| Formula | Space group | Theory | Direct optical absorption coefficient α at λ = 589 nm [per μm] |
|---|---|---|---|
| BaO₆RuTi | P312 | r²SCAN shifted to the HSE06 gap | 13 |
| BiO₈Pb₂Sb | Cmmm | r²SCAN shifted to the HSE06 gap | 30 |